Ag3AuAl4O8 (space group Imm2)
functional: GGA-PBEsol
reciprocal of the direction-averaged inverse hole effective mass: 0.504 m_0
energy of mixing ΔE_mix (reference states: AgAlO2 and AuAlO2, both in space group P63/mmc): -7.188 meV/atom

MgCd2ZnS4 (space group R3m)
functional: SevenNet-l3i5+D3(BJ) (machine-learned potential)
min. optical phonon freq. at Γ (imag. as negative): 31.01 1/cm

Ta4RhSn (space group I422)
functional: GGA-PBEsol
near-Fermi-level density of states (DOS, window half-width ≈ 0.4 eV): 0.854 states/eV per atom

CaYNi2As2 (space group P-3m1), neutral Ca vacancy, 24-atom cell
functional: WC
near-Fermi-level density of states (DOS, window half-width ≈ 0.4 eV): 0.719 states/eV per atom